Calculated properties

1. Ta2HfC2(010) surface in Immm, No. 71, 4.3 Å thick film: r2SCAN+D3(BJ)+SOC work function 3.78 eV
2. SnSb3Te6, Se_Te (site 3 of 6) in a sheet, 1 out of 12: vdW-DF-cx work function 4.79 eV
3. MgLaGa2Al in I-4m2, (100) surface, 8.6 Å film: GGA-PBEsol work function 3.92 eV
4. Zr3Co2PdAl3 in P-62m, (10-10) surface, 12.0 Å film: GGA-PBEsol work function 3.84 eV
5. Pd2TiZr, slab model of the (110) surface, thickness: approx. 13 Å, indexing: ordered cell, substitution: Zn for outermost Pd: HSE (remark: doubtful) work function 3.82 eV
6. MgAu2ZnAl in P3m1, (11-20) surface, 8.9 Å film: r²SCAN work function 4.36 eV
7. Al3CuNi2(110) surface in P4/mmm, No. 123, 6.1 Å thick film: r²SCAN work function 4.76 eV
8. InPdPtLa(10-10) surface in P6_3mc, No. 186, 12.0 Å thick film: HSE work function 3.35 eV
9. SnZn2Sc2(100) surface in P4/mbm, No. 127, 6.8 Å thick film: GGA-PBEsol work function 3.56 eV
10. Rh3NbTi2(110) surface in P4/mmm, No. 123, 8.2 Å thick film: optB88-vdW work function 4.44 eV
11. Co6Hf2B, slab model of the (111) surface, thickness: approx. 9 Å, indexing: ordered cell, substitution: Fe for outermost Co: HSE (remark: doubtful) work function 4.49 eV
12. RhTeS2(11-20) surface in R-3m, No. 166, 10.6 Å thick film: r2SCAN+SOC work function 4.69 eV
13. CaSc4Ga5 in P4/mmm, (110) surface, 9.5 Å film: v2-sregTM work function 3.70 eV
14. Zn5Hf4Ca(110) surface in P4/mmm, No. 123, 7.0 Å thick film: HSE work function 4.04 eV
15. InNbS2(11-20) surface in P-6m2, No. 187, 9.8 Å thick film: optB86b-vdW work function 4.39 eV
16. Heusler InPt2Sc(110) surface, 11.5 Å thick film: r²SCAN work function 4.16 eV
17. SnNiTiS3, Bi_Sn in a sheet, 1 out of 6: HSE (remark: doubtful) work function 4.45 eV
18. platinum monoboride (PtB) in I4/mmm, No. 139, (100)-oriented surface, 9.5 Å thick film: TM work function 5.12 eV
19. Al2IrLa(11-20) surface in R3m, No. 160, 10.9 Å thick film: HSE work function 3.82 eV
20. InZnY2(110) surface in P4/mmm, No. 123, 10.1 Å thick film: r2SCAN+SOC work function 3.71 eV
21. Sn6AuPdSb2(100) surface in C2, No. 5, 5.8 Å thick film: MGGAC (remark: doubtful: the cells may differ in a second way, such as a distortion that only some of them made, so their differences needn't come from the stated change) work function 4.22 eV
22. tantalum diselenide (TaSe2), S_Se in a sheet, 1 out of 24: BEEF-vdW work function 5.73 eV
23. MoWTa3(001) surface in C2/m, No. 12, 11.1 Å thick film: r2SCAN+SOC work function 4.09 eV
24. vanadium dioxide(R), (100)-oriented surface, 11.3 Å thick film: PBEsol+U work function 5.99 eV [measured: VO2 (P21/c): work function = 4.81 eV]
25. CuGe(10-10) surface in P6_3/mmc, No. 194, 13.1 Å thick film: HSEsol+SOC work function 4.60 eV
26. SnCuAg(110) surface in F-43m, No. 216, 10.7 Å thick film: r²SCAN work function 4.50 eV
27. GaRh2BaAs(100) surface in I4mm, No. 107, 8.4 Å thick film: r²SCAN work function 3.81 eV
28. Ir3Ru(110) surface in P4/mmm, No. 123, 7.6 Å thick film: GGA-PBEsol work function 5.53 eV
29. AlInPd2(110) surface in P4/mmm, No. 123, 17.3 Å thick film: GGA-PBEsol work function 4.66 eV
30. WScO4(010) surface in Cmmm, No. 65, 13.9 Å thick film: HSE work function 4.37 eV
31. CoSc4(101) surface in I4/m, No. 87, 5.9 Å thick film: HSE work function 3.39 eV
32. Cu3NiCo, slab model of the (11-20) surface, ~7 Å thick, outermost Co replaced by Ir: GGA-PBEsol work function 4.66 eV